## Ni7PdPt4 (P-1)
r2SCAN meta-GGA results
formation energy: -0.1 eV per atom

## Zr<sub>5</sub>Ga (P-62m, hexagonal)
r2SCAN meta-GGA results
formation energy: -0.1 eV per atom

## ordered Sr<sub>0.5</sub>Ca<sub>0.5</sub>ZnSn (P-3m1, trigonal)
r2SCAN meta-GGA results
formation energy: -0.6 eV per atom

## GdOs2 (P63/mmc)
r2SCAN meta-GGA results
formation energy: -0.2 eV per atom

## Au<sub>4</sub>ZnGa<sub>2</sub> (R-3m, rhombohedral)
r2SCAN meta-GGA results
formation energy: -0.1 eV per atom

## CsTlNpSe<sub>3</sub> (P2<sub>1</sub>/m, monoclinic)
r²SCAN+rVV10 results
formation energy: -1.3 eV per atom

## HfTiCoCu (F-43m, cubic)
r2SCAN meta-GGA results
formation energy: -0.2 eV per atom

## Cr<sub>2</sub>FeCo<sub>9</sub> (P4/mmm, tetragonal)
r2SCAN meta-GGA results
formation energy: 0.1 eV per atom

## InZr<sub>4</sub>Se<sub>8</sub> (R-3m, rhombohedral)
r²SCAN+rVV10 results
formation energy: -1.4 eV per atom

## LaSc<sub>2</sub>Zn<sub>6</sub> (P6/mmm, hexagonal)
r2SCAN meta-GGA results
formation energy: -0.3 eV per atom

## Cs6H5F (C2/m)
r²SCAN+rVV10 results
formation energy: -0.7 eV per atom

## ordered Rb<sub>1.5</sub>Na<sub>0.5</sub>CeS<sub>3</sub> (C2/m, monoclinic)
r²SCAN+rVV10 results
formation energy: -1.8 eV per atom

## Ba<sub>3</sub>ZnRuIrO<sub>9</sub> (P-3m1, trigonal)
r2SCAN meta-GGA results
formation energy: -2.0 eV per atom

## Ba2MgThSe5 (Cmc21)
r²SCAN+rVV10 results
formation energy: -2.1 eV per atom

## RhAu<sub>5</sub> (Amm2, orthorhombic)
r2SCAN meta-GGA results
formation energy: 0.1 eV per atom

## Cu<sub>2</sub>MgMn<sub>4</sub>(PO<sub>4</sub>)<sub>6</sub> (C2, monoclinic)
r²SCAN+U results
formation energy: -2.2 eV per atom

## BaZnIn<sub>6</sub> (P4/mmm, tetragonal)
r2SCAN meta-GGA results
formation energy: -0.3 eV per atom

## BaPtSi<sub>2</sub> (Cmcm, orthorhombic)
r2SCAN meta-GGA results
formation energy: -0.7 eV per atom

## Li2Sn3Br8 (C2/m)
r²SCAN+rVV10 results
formation energy: -1.1 eV per atom

## La<sub>4</sub>AsTe<sub>3</sub> (R-3m, rhombohedral)
r²SCAN+rVV10 results
formation energy: -1.9 eV per atom

## V<sub>5</sub>Ru<sub>2</sub> (C2/m, monoclinic)
r2SCAN meta-GGA results
formation energy: -0.4 eV per atom

## BaZn3As3 (Pm-3n)
r2SCAN meta-GGA results
formation energy: -0.6 eV per atom

## Sc2ZrRu (Imm2)
r2SCAN meta-GGA results
formation energy: -0.4 eV per atom

## NbPd<sub>9</sub>Sb<sub>2</sub> (P4/mmm, tetragonal)
r2SCAN meta-GGA results
formation energy: -0.4 eV per atom